Calculated properties

LAK gives PbSnSi₂CGe₃ in Pm, No. 6 (remark: doubtful: it includes the strain energy of another functional's geometry) a formation energy per atom of 0.43 eV atom⁻¹.
PBEsol+D3(BJ) gives GaLi₂PTe in P4/mmm, No. 123 (remark: doubtful: it includes the strain energy of another functional's geometry) a formation energy per atom of -0.46 eV atom⁻¹.
PET-MAD-S 1.6 (machine-learned potential) predicts that Sn₆Cu₃Au₂Pd in R3, No. 146 has a formation energy per atom of -0.12 eV atom⁻¹.
r²SCAN predicts that Ru3IrO8 in P2/m (remark: doubtful: it includes the strain energy of another functional's geometry) has a formation energy per atom of -1.13 eV atom⁻¹.
DFT-LDA gives ordered Ba₀.₇₅Sr₀.₂₅CoO₃ in Pm, No. 6 (remark: doubtful: it includes the strain energy of another functional's geometry) a formation energy per atom of -2.23 eV atom⁻¹.
PW91 predicts that Sn₂GeSi₂₁ in Cm, No. 8 (remark: doubtful: it includes the strain energy of another functional's geometry) has a formation energy per atom of 0.08 eV atom⁻¹.
DFT-LDA gives PtCo₂Fe in C2/m, No. 12 a formation energy per atom of 0.00 eV atom⁻¹.
GGA-PBE predicts that Al₇Ni₆Ru in P4/mmm, No. 123 has a formation energy per atom of -0.66 eV atom⁻¹.
PET-MAD-S 1.6 (machine-learned potential) gives Sr₅Si₂Se in P4/mmm, No. 123 a formation energy per atom of -0.72 eV atom⁻¹.
GGA-PBEsol predicts that BiAgPI in R3m, No. 160 has a formation energy per atom of -0.09 eV atom⁻¹.
GGA-PBE gives Pd₃PtZr₄SiGe₃ in Pm, No. 6 a formation energy per atom of -0.97 eV atom⁻¹.
SevenNet-l3i5 (machine-learned potential) predicts that SiGe5N8 in Pm has a formation energy per atom of -0.25 eV atom⁻¹.